We ran r²SCAN on orthorhombic AgAsGa2S2 [Cmc2_1] and found that its density ρ is 4.86 g/cm3, its decomposition energy ΔEd (compound minus competing phases) is 21 meV/atom and its atomisation energy per atom is 3.44 eV per atom.
When MoOF3 [Cm] is calculated with Boltzmann equation in r2SCAN+U+rVV10, the proportion of κ_lat due to intermode phonon tunnelling at 300 K (Boltzmann transport, r²SCAN+U) is 7.79 % and the mean relative phonon linewidth at 300 K (dispersion-corrected r2SCAN+U) is 2.6 %.